Computed values

| Formula | Symmetry | Theory | Remark | Result |
|---|---|---|---|---|
| Bi₃In₄S₁₀ | #2 | DFT-r2SCAN | - | E_hull 9 meV/atom; cohesive energy of the solid 3.32 eV/atom; theoretical density 5.85 g/cc; formation energy with SOC -0.567 eV/atom |
| Ti3IrAl2C | Fd-3m | DFT-r2SCAN | - | elastic tensor component C11 339 GPa; elastic tensor component C12 115 GPa; elastic tensor component C44 119 GPa |
| Ca5LaIn3 | P63/mcm | DFT-r2SCAN | - | La 5d orbital occupancy per atom 2.2; mean energy of the filled lanthanum 5d states measured from the Fermi level -1.19 eV; La 4f orbital occupancy per atom 0.1; mean energy of the filled lanthanum 4f states measured from the Fermi level -0.60 eV; In 5s orbital occupancy per atom 1.5; mean energy of the filled indium 5s states measured from the Fermi level -5.12 eV |
| LiGaCr4Se8 | F-43m | DFT-r2SCAN | - | bulk modulus 66 GPa |
| HoBi₂O₄I | #123 | DFT-r2SCAN | 4f levels left out | E_hull 0.0 meV/atom; theoretical density 8.75 g/cc; formation energy with SOC -2.018 eV/atom |
| ordered Rb₀.₅K₀.₅O₃ | #12 | DFT-HSE06 | - | largest sphere-integrated O moment magnitude 0.47 Bohr magnetons |
| Gd₂Ni₂O₅ | #123 | DFT-HSE06 | - | largest sphere-integrated Gd moment magnitude 6.98 Bohr magnetons; largest sphere-integrated Ni moment magnitude 1.50 Bohr magnetons |
| NiPdPtZn | I-4m2 | DFT-r2SCAN | - | N_3d(EF) of Ni in states/(eV·Ni atom) 1.59; N_4d(EF) of Pd in states/(eV·Pd atom) 0.40; N_5d(EF) of Pt in states/(eV·Pt atom) 0.49; N_3d(EF) of Zn in states/(eV·Zn atom) 0.011 |
| TlMgBr₂Cl | #123 | r2SCAN+rVV10 | - | CBM effective mass 0.35 m₀ |
| FrAg₂AuS₂ | #12 | DFT-HSE06 | - | theoretical bandgap 2.57 eV |
| Ce₂SiO₄Se | #57 | r2SCAN+U | - | ΔHf -3.38 eV/atom |
| MgPu2Cl6 | C2/m | r2SCAN+rVV10 | - | modulus of the Pu atomic spin moment with SO coupling 4.98 Bohr magnetons; net μ_spin (SOC) 11.74 μB per formula unit |
| NiIrSi₂ | #26 | DFT-r2SCAN | - | optical reflectivity R at 450 nm 45 %; optical reflectivity R at 550 nm 45 %; optical reflectivity R at 633 nm 47 %; optical reflectivity R at 650 nm 47 % |
| TiTaSbO6 | P-31c | DFT-r2SCAN | - | mean Bader charge on titanium atoms 2.33 e; mean Bader charge on tantalum atoms 2.99 e; mean Bader charge on antimony atoms 2.14 e; mean Bader charge on oxygen atoms -1.24 e |
| Mg6PdBi2 | P-62m | DFT-r2SCAN | - | unscreened Drude plasma frequency ħω_p 4.35 eV; smallest principal value of unscreened ħω_p 3.55 eV; lowest plasmon energy 12.60 eV; fraction of incident sunlight absorbed by an opaque specimen 43 %; visible light transmittance of a 10 nm film 18 %; width of the hyperbolic frequency range 0.00 eV |
| Y₂N | #166 | r2SCAN+rVV10 | - | unscreened Drude plasma frequency ħω_p 2.39 eV; smallest principal value of unscreened ħω_p 0.41 eV; lowest plasmon energy 11.77 eV; fraction of incident sunlight absorbed by an opaque specimen 56 %; visible light transmittance of a 10 nm film 51 %; width of the hyperbolic frequency range 0.00 eV |
| Mn₅Si₂ | #92 | DFT-r2SCAN | - | mean Bader charge on manganese atoms 0.28 e; mean Bader charge on silicon atoms -0.70 e |
| Y2PdZn3Ga4 | P-4m2 | DFT-r2SCAN | - | ⟨V_Bader⟩(Y) 16.6 Å3; ⟨V_Bader⟩(Pd) 21.3 Å3; ⟨V_Bader⟩(Zn) 17.0 Å3; ⟨V_Bader⟩(Ga) 18.6 Å3 |
| La(SH)S | #11 | r2SCAN + SOC | - | energy separation of the spin-split valence bands 0.00 meV; spin-splitting parameter α of the valence band 0.00 eV Å; conduction-band spin splitting 0.00 meV; linear spin-splitting coefficient of the conduction band 0.00 eV Å |
| K₂SbB₃O₈ | #14 | r2SCAN shifted to the HSE06 gap | - | refractive index n (λ → ∞) 1.63; ion-clamped dielectric constant 2.65; refractive index n (λ = 589 nm) 1.64; double refraction at long wavelengths 0.051; birefringence at a wavelength of 589 nm 0.054; Abbe value 63 |
| SrIn2SnO6 | R-3 | DFT-HSE06 | - | theoretical bandgap 3.91 eV |
| TiTaW₆ | #123 | DFT-r2SCAN | - | mean imaginary part of the interband dielectric function from 800 to 2500 nm 31 |
| ScTiFe4 | F-43m | DFT-r2SCAN | - | principal component of the electric field gradient at the scandium site 0.00 ×10²¹ V/m²; principal component of the electric field gradient at the titanium site 0.00 ×10²¹ V/m²; principal component of the electric field gradient at the iron site -7.29 ×10²¹ V/m²; Fe-site field-gradient asymmetry parameter 0.00 |
| YAgSn₂S₄ | #10 | DFT-r2SCAN | - | bulk modulus 66 GPa |